Calculated properties

V-Mn-Co-Sn compound VMnCo3Sn in C2/m, monoclinic by DFT (r2SCAN) (remark: the magnetic order is undecided) -> maximum local magnetic moment 3.63 μ_B, magnetic polarization J 0.00 T, abs(P(E_F)) 0.0 %, energetic preference for ferromagnetism over the lowest-lying alternative ordering -4 meV per magnetic atom
BCCoSc in P4/nmm, tetragonal by DFT (r2SCAN) -> maximum local magnetic moment 1.34 μ_B, magnetic polarization J 0.00 T, abs(P(E_F)) 0.0 %, energetic preference for ferromagnetism over the lowest-lying alternative ordering -21.2 meV per magnetic atom
LaMgNi4 in F-43m by DFT (r2SCAN) (remark: the magnetic order is undecided) -> maximum local magnetic moment 0.24 μ_B, magnetic polarization J 0.09 T, abs(P(E_F)) 59 %, energetic preference for ferromagnetism over the lowest-lying alternative ordering 4 meV per magnetic atom
samarium copper oxide (SmCuO3) in R-3c, rhombohedral by DFT (r2SCAN) (remark: 4f moments left out) -> maximum local magnetic moment 0.74 μ_B, magnetic polarization J 0.00 T, energetic preference for ferromagnetism over the lowest-lying alternative ordering -114 meV per magnetic atom
Br2HfNiS2 in R-3m, rhombohedral by HSE06+D3 -> maximum local magnetic moment 1.62 μ_B, magnetic polarization J 0.17 T, energetic preference for ferromagnetism over the lowest-lying alternative ordering 0.0 meV per magnetic atom
ZrPtGa in F-43m by DFT (r2SCAN) -> maximum local magnetic moment 0.30 μ_B, magnetic polarization J 0.19 T, abs(P(E_F)) 89 %, energetic preference for ferromagnetism over the lowest-lying alternative ordering 39 meV per magnetic atom
Ti-Mo-Zn compound Ti4Mo3Zn in R-3m, rhombohedral by DFT (r2SCAN) -> maximum local magnetic moment 0.79 μ_B, magnetic polarization J 0.33 T, abs(P(E_F)) 0.0 %, energetic preference for ferromagnetism over the lowest-lying alternative ordering 8 meV per magnetic atom
GeO4W in C2/m, monoclinic by r2SCAN+U -> maximum local magnetic moment 0.64 μ_B, magnetic polarization J 0.00 T, energetic preference for ferromagnetism over the lowest-lying alternative ordering -234.4 meV per magnetic atom